Calculated properties

## InSbS4 (P2/m)
r2SCAN+rVV10 and r2SCAN results
average longitudinal optical (LO) phonon energy: 35 meV

## arsenopyrite-type RuSbTe (P21/c)
r²SCAN results
average longitudinal optical (LO) phonon energy: 30 meV

## SnGaAgSe4 (#82)
r2SCAN+rVV10 and r2SCAN results
average longitudinal optical (LO) phonon energy: 24 meV

## Sr3Se2S (#164)
r2SCAN+rVV10 and r2SCAN results
average longitudinal optical (LO) phonon energy: 29 meV